Calculated properties

C_3≡Si• defect near the interface of SiO₂ on the polar faces of 4H-SiC, 0.8 Å into the 4H-SiC from interface 1, the Si face, (0001), of 4H-SiC against SiO2, total charge 0, reaction: Si• + NH3 → Si-NH2 + H | DFT (r2SCAN) (remark: one path at one site in one model; an end point may not be fully relaxed; more than one step, with one saddle converged; the path dips below its start; not checked against measurements) | ΔE‡ (forward) 2.21 eV
near-interface N dangling bond back-bonded to two Ga and one Al for Si₃N₄ on polar Al₀.₂₅Ga₀.₇₅N faces, 0.9 Å into the Al0.25Ga0.75N from interface 2, the N face, (000-1), of Al0.25Ga0.75N against Si3N4, total charge 0, reaction: N• + H2 → N-H + H | hybrid DFT (HSE06) (remark: one path at one site in one model; the released atom ends up bonded, not free; an end point may not be fully relaxed; more than one step, with one saddle converged; not checked against measurements) | ΔE‡ (forward) 0.25 eV
O vacancy near the amorphous SiO₂/amorphous InGaZnO₄ interface (model 2), 1.8 Å into the amorphous SiO2 from interface 1, total charge +1, reaction: among the atoms of Si-H-Si, a step that breaks In-O, In-O, Zn-O, O-Si and Si-H and forms In-O, In-O, Si-Si and O-H | DFT (r2SCAN) (remark: one path at one site in one model; a more direct path may be much lower; more than one step, with one saddle converged; not checked against measurements) | ΔE‡ (forward) 3.50 eV
a regular Si-N bond near the interface of Si2N2O on Si(001), 2.2 Å into the amorphous Si2N2O from interface 1, total charge 0, reaction: Si-N + H2 → Si-H + H-N | HISS (remark: one path at one site in one model; not checked against measurements) | ΔE‡ (forward) 0.90 eV | reverse energy barrier 1.93 eV | energy change of the reaction (products minus reactants) -1.03 eV
O vacancy in the vicinity of the a-InGaZn₄O₇/a-HfO₂ interface, 6.7 Å into the amorphous InGaZn4O7 from interface 1, total charge +1, reaction: H in the O vacancy → the vacancy + H on a nearby anion | HISS (remark: one path at one site in one model; not checked against measurements) | ΔE‡ (forward) 1.26 eV
regular Si-O bond near the interface of Si4O5N2 on Si(001), 0.7 Å into the Si from interface 1, total charge 0, reaction: Si-O + H2 → Si-H + H-O | hybrid DFT (HSE06) (remark: one path at one site in one model; not checked against measurements) | ΔE‡ (forward) 1.16 eV | reverse energy barrier 1.37 eV | energy change of the reaction (products minus reactants) -0.21 eV
Si• with Ge, O and Si back bonds near the interface of HfO₂/SiO₂ on Si₀.₇₅Ge₀.₂₅(001) coherently strained to Si, 0.6 Å into the Si0.75Ge0.25 from interface 1, the upper (001) face of Si0.75Ge0.25 against SiO2, total charge 0, reaction: Si-H + HF → Si-F + H2 | RPBE (remark: one path at one site in one model; not checked against measurements) | ΔE‡ (forward) 0.56 eV | reverse energy barrier 2.29 eV | energy change of the reaction (products minus reactants) -1.73 eV
a regular O atom near the interface of Al2O3 on cation-terminated In0.5Ga0.5As(001), 0.6 Å into the amorphous Al2O3 from interface 2, the lower cation-terminated (001) face of In0.5Ga0.5As against Al2O3, total charge +1, reaction: H in a bond of the channel → H on the interface's O | hybrid DFT (HSE06) (remark: one path at one site in one model; the bonds that change differ from those named; not checked against measurements) | ΔE‡ (forward) 0.66 eV | reverse energy barrier 1.29 eV | energy change of the reaction (products minus reactants) -0.64 eV